First-principles data

Ta at the symmetric [1$\bar{2}$10] tilt grain boundary with (10$\bar{1}$1) boundary plane in hcp Ru, replacing Ru at the most open boundary site, coverage of one solute atom per 0.66 nm² by r²SCAN (remark: this method missed its lab check) → segregation energy ΔE$_{seg}$ from a bulk Ru substitutional site (negative if bound) -0.37 eV